DFT results

## c-Zr3N4 (space group I-43d), Re substituting for Zr, 1 in 12
HISS results
calculated largest Eg near the Fermi energy: 1.203 eV
calculated energy separation between the highest filled and lowest empty states: 1.203 eV
net spin magnetization integrated over the cell: 1 Bohr magnetons
maximum local spin moment: 0.511 Bohr magnetons
expt.: undoped Zr3N4 (cubic (c-Zr3N4), I-43d): band gap = 1.6 eV

## Fe12ZnInGe2 (space group I4/mmm)
DFT (r2SCAN) results
net magnetization: 1.9 μB per atom

## Ir, (311) surface, thickness t = 6.9 Å
DFT (LDA) results
remark: doubtful: it includes the strain energy of another functional's geometry
surface energy σ: 3.5 J/m2

## tetragonal C2RuU2 (space group I4/mmm), N atom occupying a C lattice site, substituted fraction x = 1/10
DFT (LDA) results
average DOS within approximately ±0.4 eV of the Fermi level: 1.626 states/eV per atom
net spin magnetization integrated over the cell: 0.001 Bohr magnetons
maximum local spin moment: 0.000 Bohr magnetons

## orthorhombic ordered Sr0.5Ca1.5Ge (space group Pmc21), (110) surface, thickness t = 4.3 Å
PET-OMat-S (machine-learned potential) results
surface energy σ: 0.6 J/m2

## YLuBiSbO8 (space group C2)
SevenNet-0 (machine-learned potential) results
transverse elastic wave velocity in the polycrystal: 2.769 km/s
Debye temperature from elastic constants: 391.5 K

## Se2S (space group P21), neutral S-on-Se antisite (site 1 of 2), 48-atom cell, S-rich
r2SCAN+D3(BJ) results
defect formation energy: -0.1 eV

## Al2SiSe (space group I-42d)
rSCAN results
cell volume per atom: 23 Å³/atom

## trigonal Ga4NP3 (space group P3m1), neutral P-on-Ga antisite (site 2 of 4), 32-atom simulation cell, with respect to the elemental phases
BEEF-vdW results
defect formation energy: 1.4 eV

## PbCd2Se3 (space group C2/c)
DFT-PBEsol results
remark: without LO-TO splitting
highest optical phonon frequency at Γ: 163 1/cm

## SrAgCu2Sb2 (space group P-3m1), (10-10) surface, 15.2 Å film
DFT (r2SCAN) results
work function: 4.5 eV

## orthorhombic CLiNS (space group Pnma), (010) surface, thickness t = 9.1 Å
PBEsol+D3(BJ) results
EA: 1.9 eV

## cubic H6IrK2Na (space group Fm-3m), (110) surface, thickness t = 5.7 Å
DFT (r2SCAN) results
surface energy σ: 0.5 J/m2

## Y4AuCu2Zn (space group R-3m), (10-10) surface, 7.1 Å film
DFT (LDA) results
average DOS within approximately ±0.2 eV of the Fermi level: 0.977 states/eV per atom

## tetragonal Ni2PSiY (space group I4mm), (100) surface, thickness t = 3.9 Å
MS-B86bl results
work function: 3.8 eV

## orthorhombic Cu2S2SeSn (space group Cmc21)
DFT (r2SCAN) results
E_f: -0.4 eV per atom

## TaSe2 (space group Cmce), sheet, 3 layers
rVV10 results
average DOS within approximately ±0.2 eV of the Fermi level: 0.847 states/eV per atom

## tetragonal CuGe4Pt3Y2 (space group P-4m2), neutral Y-on-Pt antisite (5-fold site), 30-atom simulation cell, with respect to the elemental phases
optB88-vdW results
remark: doubtful: it includes the strain energy of another functional's geometry
defect formation energy: 2.8 eV

## monoclinic Al2Se5 (space group C2/m)
rVV10 results
E_f: -0.6 eV per atom

## tetragonal Cu4Pd5 (space group I4/mmm), neutral Cu-on-Pd antisite (next to 6 Cu and 6 Pd), 27 atoms/cell
DFT-PBEsol results
average DOS within approximately ±0.4 eV of the Fermi level: 0.887 states/eV per atom

## Hf2Ge (space group I4/mcm), (101) surface, 10.2 Å film
optB88-vdW results
work function: 3.8 eV

## orthorhombic GeO7Sc2Si (space group Imma)
hybrid DFT (HSE06) results
median ħω of optical transitions: 10.83 eV

## monoclinic As2InSr2 (space group Cc), neutral H interstitial, 30-atom simulation cell, with respect to the elemental phases
r2SCAN+SOC results
remark: doubtful: it includes the strain energy of another functional's geometry
defect formation energy: -0.3 eV

## orthorhombic AgAu9Cu2 (space group Cmmm)
hybrid DFT (HSE06) results
average DOS within approximately ±0.4 eV of the Fermi level: 0.225 states/eV per atom
enthalpy of mixing ΔH_mix from the P4/mmm end members Au3Cu and Au3Ag: 14.74 meV per atom

## monoclinic Na2NiO4Pb (space group P2/m), F atom occupying an O lattice site (next to 3 Na, 2 Ni and 1 Pb), 6.25% F doping
PBEsol+DMFT results
maximum dynamically screened moment of a d shell in the paramagnetic state: 1.894 Bohr magnetons
largest instantaneous d-shell magnetic moment: 1.925 Bohr magnetons

## Sn3Si13 (space group Cm), neutral Si vacancy (site 13 of 13), 48-atom cell
DFT-PBEsol results
average outward movement of the atoms coordinating the defect site: -0.398 Å
largest displacement of a host atom: 0.925 Å

## Ti5C4O (space group R-3m), neutral C vacancy (site 2 of 2), 40-atom cell
DFT (r2SCAN) results
average outward movement of the atoms coordinating the defect site: 0.089 Å
largest displacement of a host atom: 0.098 Å

## YScS3 (space group Cmcm)
DFT-PBEsol results
cell volume per atom: 20 Å³/atom

## trigonal HfS2TaTe2 (space group P3m1), neutral S-site vacancy (next to 3 Ta), 24-atom simulation cell, with respect to the elemental phases
rVV10 results
defect formation energy: 3.0 eV

## rhombohedral Na2O6TeZr (space group R-3)
SevenNet-l3i5+D3(BJ) (machine-learned potential) results
second-order elastic constant C44: 49.39 GPa
Voigt-Reuss-Hill Poisson ratio ν_VRH: 0.294
vL (polycrystal): 6.660 km/s
transverse elastic wave velocity in the polycrystal: 3.594 km/s
Debye temperature from elastic constants: 518.8 K

## triclinic Cu3Na3P2S6Se2 (space group P1)
DFT (r2SCAN) results
enthalpy of mixing ΔH_mix from the P1 end members Na3Cu3P2S8 and Na3Cu3P2Se8: 1.555 meV per atom

## Mg2Hf2Pt4Sb3As (space group C2)
DFT-PBEsol results
E_f: -0.8 eV per atom